{"formula": "Ti2SiN4", "sg": "Cc", "xc": "DFT (PBE)", "remark": "doubtful: it relaxed to a cell whose proportions differ from the given one's by over 8%", "ΔEf [eV atom⁻¹]": -1.16}
{"formula": "scandium lutetium aluminum oxide Sc2LuAlO6", "sg": "R3", "xc": "MACE-MPA-0 (machine-learned potential)", "ΔEf [eV atom⁻¹]": -3.53}
{"formula": "Ge2In2O5", "sg": "P-3m1", "xc": "DFT (PBE)", "remark": "doubtful: it includes the strain energy of another functional's geometry", "ΔEf [eV atom⁻¹]": -1.00}
{"formula": "hafnium cobalt nickel silicide HfCoNiSi2", "sg": "Cmme", "xc": "DFT-LDA", "remark": "doubtful: it includes the strain energy of another functional's geometry", "ΔEf [eV atom⁻¹]": -0.84}